DFT results

rev-vdW-DF2 gives SF4 on θ = 0.25 ML O (fcc hollows, 2×2) on Ir(111) (coverage 0.98 per nm², reacted: split into SOF2 (with O from the surface, on Ir) and 2 × F (on Ir), 2 S-F bonds opened) (remark: not checked against measurements; other products may be lower) a reactive adsorption energy relative to the gas-phase molecule (negative = exothermic) of -1.66 eV.
RPBE on r²SCAN geometries gives shear displacement of 1/3[11-20] across the (0001) slip plane in titanium silicide (TiSi2) in P6_222 (between atomic planes 2.19 Å apart) (remark: not checked against measurements) an unstable SFE with out-of-plane relaxation only of 1356 mJ/m².
ωB97X-D3(BJ) predicts that gaseous SbH2(SH)⁻ (doublet, anion of: dihydrido(sulfanyl)antimony) has a zero-point energy of 0.551 eV, a min. harmonic vib. freq. of 71 cm⁻¹ and a highest harmonic vibrational frequency of 2741 cm⁻¹.
optB88-vdW//r²SCAN+rVV10 gives tricarbonyl(2,3-dimethylbutadiene)ruthenium adsorbed on a full inhibitor layer of bis(dimethylamino)dimethylsilane (bound by SiMe2(NMe2)2 + H* → SiC4H12N* + C2H7N; 2.1 per nm²), less one molecule per cell, on amorphous SiO2 with 4.1 OH per nm² (1.45 nm² cell) (remark: not checked against measurements; one patch of a glass that a learned potential made; the reference layer relaxed to a lower form; the slab has a lower form) a ΔE_ads for the molecularly adsorbed state (negative = stable) of -0.91 eV.
RPBE//rev-vdW-DF2 gives decomposition of adsorbed SiF2CH3 to adsorbed CH3 and adsorbed SiF2 on the Mo(110) surface (remark: not checked against measurements) a reaction energy with each species adsorbed separately of 0.05 eV.
LAK on r²SCAN geometries gives an O atom (bonded to 4 Zn; 3.59 Å from the defect) at an O vacancy (charge 0; the missing O was bonded to 4 Zn; nearest metals Zn at 1.7 Å, Zn at 1.9 Å, Zn at 1.9 Å, Zn at 3.0 Å and In at 3.4 Å) in amorphous In-Ga-Zn oxide (In:Ga:Zn = 1:1:4) (remark: such values missed their lab check; a learned potential made the glass; the sign means little, as η is near 1) a ¹⁷O C_Q of 1.26 MHz.
scalar-relativistic CCSD(T) predicts that an isolated pair of neutral Sr and La atoms (lowest electronic state found, classical scattering by the repulsive part of the potential, by centre-of-mass energy) (remark: not checked against measurements; a point of its curve is missing; less sure, as one determinant describes the pair poorly) has a MTCS at 3000 eV of 1.01 Å².
r²SCAN+rVV10 predicts that the reaction C2H3O2* + H* → AcOH at a full inhibitor layer of acetic acid (bound by AcOH + OH* → C2H3O2* + H2O; 5.4 per nm²) on amorphous Al2O3 with 7.2 OH per nm² (1.11 nm² cell) (remark: an unconfirmed saddle; one patch of a glass that a learned potential made; the slab has a lower form) has a dTS(H–O) of the bond formed in the reaction of 1.03 angstrom, an O–H separation at the saddle point for the bond that breaks of 1.70 angstrom, a shorter of the two scissile oxygen–aluminum bond distances at the transition state of 1.90 angstrom, a longer of the two scissile O–Al bond lengths in the TS geometry of 2.11 angstrom and a TS imaginary frequency (lower bound) of 168 cm⁻¹.
ωB97X-D3(BJ) predicts that gaseous Bi(NMe2)3⁻ (doublet, anion of: tris(dimethylamido)bismuth) has a smallest bismuth–nitrogen internuclear separation (central atom to ligand) of 2.179 angstrom, a longest centre–ligand distance r_max(Bi–N) of 2.338 angstrom, a min ∠N-Bi-N of 83 deg and a widest N–Bi–N angle of 156 deg.
RPBE + a Boltzmann size-effect model predicts that NbPd2 in Immm (averaged over orientations, single crystal with fully diffuse surfaces) (remark: not checked against measurements; its bulk resistivity comes from a calculation that missed its lab check) has an electrical resistivity at T = 295 K for a square cross-section interconnect line with 5 nm width of 36.9 μΩ-cm, an electrical resistivity at T = 295 K for a square cross-section interconnect line with 10 nm width of 25.9 μΩ-cm, an electrical resistivity at T = 295 K for a square cross-section interconnect line with 20 nm width of 20.4 μΩ-cm and an electrical resistivity at T = 295 K for a square cross-section interconnect line with 50 nm width of 17.2 μΩ-cm.
TASK on r²SCAN geometries gives Ga-doped 4H-SiC (P6₃mc, 1.56% of C sites substituted, 7.6×10²⁰ cm⁻³) (periodic array of neutral dopants, site beside 4 Si (hexagonal), at the undoped r2SCAN lattice, site symmetry 3m, no spin-orbit coupling) (remark: not checked against measurements; another form is close in energy, and other methods may prefer it) a mag. moment/dopant of 1 Bohr magnetons, a Ga local moment of 0.24 Bohr magnetons and a magnetic moment on the atoms neighboring Ga of 0.17 Bohr magnetons.
PBEsol + defect scattering theory gives interstitial F in CoSi in P213 (remark: not checked against measurements; only the initial slope, as a whole at.% may add far less; may not be converged with the cell's size; it's magnetic in only some functionals) a residual resistivity increase per at.% of defects, dilute limit of 1680 μΩ cm per at.%.